{"compound": "Ta", "space_group": "Im-3m", "system": "in uniaxial strain normal to (111), lateral lattice held", "method": "r2SCAN", "remark": "past the first instability in r2SCAN", "length of the most stretched Ta–Ta bond at 27% tensile strain [Å]": 3.633, "length of the most stretched Ta–Ta bond at 30% tensile strain [Å]": 3.719, "length of the most stretched Ta–Ta bond at 33% tensile strain [Å]": 3.804, "length of the most stretched Ta–Ta bond at 36% tensile strain [Å]": 3.890, "length of the most stretched Ta–Ta bond at 39% tensile strain [Å]": 3.976, "length of the most stretched Ta–Ta bond at 42% tensile strain [Å]": 4.062}